First-principles data

formula  symmetry  functional  average volume per atom [Å³/atom]
trigonal LuSi3O  P-3m1  r2SCAN+rVV10  17.6
tetragonal Mo2Ta  P4/mmm  r²SCAN  16.3
trigonal ScCuTe2  P3m1  r2SCAN+rVV10  25.6
Hg4Fe2In3Cr3O16  R-3m  r2SCAN+U  12.8
cubic CaCs2GeCl6  Fm-3m  r2SCAN+rVV10  30.1
tetragonal TaBa2O4  I4/mmm  r²SCAN  16.0
orthorhombic MoOF2  Cmcm  r2SCAN+U+rVV10  12.5
tetragonal AlZnCdAgTe4  I-4  r²SCAN  31.2
Ga4Al5BiSb6As2  P1  r2SCANh  27.7
orthorhombic Al2ZnGeSb4  Pmn2_1  r2SCAN+rVV10  28.6
orthorhombic HfSe5  Cmcm  rev-vdW-DF2  25.9
tetragonal HfBa2O4  I4/mmm  HSE06  16.7